DFT results

r2SCAN gives InHgBi2Sb2 (Pm) a density of 8.774 g cm⁻³, an average nearest-neighbor distance of 3.060 Å, a unit-cell edge length a of 5.621 Å, a b-axis length of 4.362 Å, a unit-cell parameter c of 7.540 Å and a lattice angle β of the conventional cell of 90.92 deg.

r2SCAN predicts that tetragonal Rh4NiIrAl6 (I4/mmm) has a density of 8.732 g cm⁻³, an average nearest-neighbor distance of 2.564 Å, a unit-cell edge length a of 4.211 Å, a unit-cell parameter c of 17.68 Å and a mean bond length between the Ir site and its 8 nearest neighbours of 2.551 Å.

r2SCAN predicts that MgZrO3 (R-3c) has a density of 4.507 g cm⁻³, an average nearest-neighbor distance of 1.981 Å, a unit-cell edge length a of 5.404 Å, a unit-cell parameter c of 14.30 Å and a mean bond length between the Mg site and its 3 nearest neighbours of 1.951 Å.

r2SCAN predicts that tetragonal Zr2TiNbGe2 (P-4m2) has a density of 7.064 g cm⁻³, an average nearest-neighbor distance of 2.750 Å, a mean Ti–neighbor distance (8 nearest neighbors) of 2.721 Å and a mean Nb–neighbor distance (8 nearest neighbors) of 2.721 Å.

r2SCAN predicts that cubic Rb2LiAlF6 (Fm-3m) has a density of 4.024 g cm⁻³, an average nearest-neighbor distance of 2.076 Å, a unit-cell edge length a of 8.074 Å and a mean bond length between the Al site and its 6 nearest neighbours of 1.833 Å.

r2SCAN gives CaNiOS (Cmc21) a density of 3.893 g cm⁻³, an average nearest-neighbor distance of 2.050 Å, a unit-cell edge length a of 3.695 Å, a b-axis length of 6.419 Å, a unit-cell parameter c of 10.56 Å and a Ni-site bond distance averaged over the first neighbor shell of 1.883 Å.

r2SCAN gives A15 V3Pt (-0.75% uniaxial strain parallel to [110]) a density of 10.59 g cm⁻³, an average nearest-neighbor distance of 2.456 Å, a minimum distance from V to its nearest neighbors of 2.384 Å, a distance from vanadium to the furthest atom in its first coordination sphere of 2.938 Å and a mean lateral strain ε_lat of 0.237 %.

r2SCAN predicts that orthorhombic Al3GaPAsSb2 (Amm2) has a density of 4.106 g cm⁻³, an average nearest-neighbor distance of 2.490 Å, a unit-cell edge length a of 4.150 Å, a b-axis length of 8.293 Å, a unit-cell parameter c of 11.75 Å and a mean Ga–neighbor distance (4 nearest neighbors) of 2.545 Å.